Calculated properties

tetragonal MgCdGe2P4 (I-4, tetragonal), lithium substituting for magnesium (Li_Mg) / the study of a defect (r2SCAN, against HSE06's band edges) / defect formation energy at mid-gap under the most favorable growth conditions: 0.52 eV / defect formation energy at mid-gap on the lowest-energy site under the most favorable growth conditions: 0.52 eV
tetragonal MgMnTe2 (P-4m2, tetragonal) / r2SCAN+rVV10 / elastic shear modulus: 12 GPa / Young's modulus E: 34 GPa
trigonal LaScPt2Ge2 (01-13) surface (P-3m1, trigonal) / r2SCAN / surface energy σ: 1.35 J m-2
romarchite (stannous oxide) / HSE06 / theoretical bandgap: 2.02 eV; vs expt.: band gap 0.7 eV (indirect, approximate)